We ran LDA on L10 AuCu (space group No. 123) (remark: doubtful) and found that its mean Fermi velocity ⟨v_F⟩ is 9.766 10⁵ m/s.
When ClNPbSn (space group No. 160) is calculated with PBE+D3 (remark: doubtful), the mean Fermi velocity ⟨v_F⟩ is 4.774 10⁵ m/s.
We ran PBE on HfMoN2 (space group P-3m1) and found that its mean Fermi velocity ⟨v_F⟩ is 3.786 10⁵ m/s.
We ran r2SCAN on AgAuIn (space group No. 160) (remark: doubtful) and found that its mean Fermi velocity ⟨v_F⟩ is 10.04 10⁵ m/s.
We ran r2SCAN on AgGaOS (space group No. 156) (remark: doubtful) and found that its mean Fermi velocity ⟨v_F⟩ is 2.556 10⁵ m/s.
We ran PBEsol on B2 AlIr (space group No. 221) and found that its mean Fermi velocity ⟨v_F⟩ is 4.584 10⁵ m/s, its Hill-averaged shear modulus G_H is 100.4 GPa, its VRH-averaged elastic modulus E is 265.5 GPa, its elastic constant C11 is 331.6 GPa, its elastic constant C12 is 208.6 GPa and its elastic constant C44 is 139.4 GPa.
We ran AM05 on CuTa (space group No. 63) (remark: doubtful) and found that its mean Fermi velocity ⟨v_F⟩ is 3.431 10⁵ m/s.
We ran PBEsol on AgPt3 (space group No. 221) (same cell size and shape as Pt3Zn) and found that its mean Fermi velocity ⟨v_F⟩ is 4.610 10⁵ m/s.
We ran rVV10 on Ag (space group No. 225) and found that its mean Fermi velocity ⟨v_F⟩ is 13.85 10⁵ m/s, its Hill-averaged shear modulus G_H is 26.78 GPa, its VRH-averaged elastic modulus E is 73.30 GPa, its elastic constant C11 is 111.9 GPa, its elastic constant C12 is 83.62 GPa and its elastic constant C44 is 40.97 GPa. In the lab, it shows a shear modulus of 28 GPa (fcc), a Young's modulus of 76 GPa (fcc, annealed), a C11 of 124 GPa (single crystal, 300 K), a C12 of 91.5 GPa (single crystal, 293 K, ultrasonic) and a C44 of 44.3 GPa (single crystal, 293 K, ultrasonic).
When AgZr2 (space group No. 139) is calculated with PBE (remark: doubtful), the mean Fermi velocity ⟨v_F⟩ is 4.053 10⁵ m/s.
When EuN2Sn (space group No. 156) (biaxial ε_∥ = +1.6%, (0001) plane) is calculated with PBE, the mean Fermi velocity ⟨v_F⟩ is 0.885 10⁵ m/s, the largest single-site spin moment (m_max) is 6.318 μ_B, the E(ε) − E(0) is 2.704 meV per atom and the average of the two in-plane principal stresses (tension taken as positive) is 1.587 GPa.
We ran PBE on PtS (space group P63/mmc) (remark: doubtful) and found that its mean Fermi velocity ⟨v_F⟩ is 4.200 10⁵ m/s.
We ran PBE on cubic ReO3 (space group Pm-3m) (-1% uniaxial strain along [001]) and found that its mean Fermi velocity ⟨v_F⟩ is 8.618 10⁵ m/s, its E(ε) − E(0) is 2.688 meV per atom and its applied uniaxial stress (σ > 0 for tension) is -6.542 GPa.
We ran PBE on alpha-NiS (space group P63/mmc) (+2.4% biaxial strain in the (11-20) plane) (remark: doubtful) and found that its mean Fermi velocity ⟨v_F⟩ is 3.290 10⁵ m/s.
We ran SCAN on B2 MoW (remark: doubtful) and found that its mean Fermi velocity ⟨v_F⟩ is 6.327 10⁵ m/s.
We ran PBE on CoMnNbSc (space group No. 99) (same cell size and shape as ScVMnCo) and found that its mean Fermi velocity ⟨v_F⟩ is 2.836 10⁵ m/s.